Computed values

At the DFT (r2SCAN) level, a Zn atom (neighbours O at 1.88, 1.88 and 2.09 Å; H at 1.72 Å; nearest metal In at 2.90 Å; 1.72 Å from the defect) at an O vacancy holding two H (charge +2; as one H on metal and a hydroxyl; the missing O was bonded to 3 In and 1 Zn; nearest metals Zn at 1.9 Å, In at 2.0 Å, In at 2.3 Å, In at 2.9 Å and Zn at 3.7 Å) in amorphous indium gallium zinc oxide with an atomic ratio of In:Ga:Zn = 1:1:2 (remark: such values missed their lab check; a learned potential made the glass) shows a ⁶⁷Zn quadrupolar coupling constant C_Q of -24.5 MHz and an EFG tensor asymmetry of 0.32. At the DFT (r2SCAN) level, a Zn atom (neighbours O at 1.96, 2.01, 2.07, 2.15 and 2.16 Å; nearest metal Ga at 2.71 Å; 2.9 Å from the defect) at interstitial H (charge +1; as a hydroxyl; nearest metals In at 2.6 Å, Zn at 2.6 Å, In at 2.6 Å, Ga at 2.7 Å and Zn at 2.9 Å) in amorphous InGaZnO4 generated with a cooling rate of 3 K/ps (remark: such values missed their lab check; a learned potential made the glass; includes a lasting rearrangement of the glass) shows a ⁶⁷Zn quadrupolar coupling constant C_Q of 27.7 MHz and an EFG tensor asymmetry of 0.26.